Computed values

silicon (Si), point defect Sc_i, charge +1, spin 1, about C3v symmetry, nucleus: Si with 4 Si at 2.35 to 2.36 Å, 4.53 Å from the atom with the most spin, mean of 6 alike | DD-PBE0 on HSE06 geometries (remark: the ground state is unsure; the isotropic part lacks core polarization) | Fermi-contact hyperfine coupling a for silicon-29: -13.2 MHz | axial spin-dipolar term b of the ²⁹Si A-tensor (A∥ = a_iso + 2b): -0.15 MHz
alpha-quartz SiO2 in P3221, S on O's site, charge +1, spin 1/2, about C1 symmetry, nucleus: Si with 3 O at 1.58 to 1.59 Å and 1 S at 2.17 Å, 2.17 Å from the atom with the most spin, mean of 2 alike | r²SCAN on HSE06 geometries (remark: the isotropic part lacks core polarization) | Fermi-contact hyperfine coupling a for silicon-29: 21.3 MHz | axial spin-dipolar term b of the ²⁹Si A-tensor (A∥ = a_iso + 2b): 0.61 MHz
β-silicon nitride in P6_3/m, C_Si–V_N center, charge 0, spin 1/2, on the N site with 3 Si at a mean 1.73 Å, about Cs symmetry, nucleus: Si with 4 N at 1.72 to 1.78 Å, 2.83 Å from the atom with the most spin, mean of 2 alike | HSE06 (remark: the isotropic part lacks core polarization) | Fermi-contact hyperfine coupling a for silicon-29: -21.8 MHz | axial spin-dipolar term b of the ²⁹Si A-tensor (A∥ = a_iso + 2b): -1.64 MHz
4H-silicon carbide, point defect Ni_Si, 4H polytype, charge +1, spin 1/2, on the hexagonal site of Si, about Cs symmetry, nucleus: Si with 4 C at 1.87 to 1.90 Å, 3.13 Å from the atom with the most spin | DD-PBE0 on HSE06 geometries (remark: the isotropic part lacks core polarization) | Fermi-contact hyperfine coupling a for silicon-29: -14.0 MHz | axial spin-dipolar term b of the ²⁹Si A-tensor (A∥ = a_iso + 2b): -1.96 MHz
disilicon dinitride oxide (Si2N2O) in Cmc2_1, point defect Sn_Si, charge -1, spin 1/2, about C1 symmetry, nucleus: Si with 1 O at 1.64 Å and 3 N at 1.66 to 1.72 Å, 3.09 Å from the atom with the most spin | HSE06 (remark: this charge is never the stable one; the isotropic part lacks core polarization) | Fermi-contact hyperfine coupling a for silicon-29: 6.20 MHz | axial spin-dipolar term b of the ²⁹Si A-tensor (A∥ = a_iso + 2b): -0.87 MHz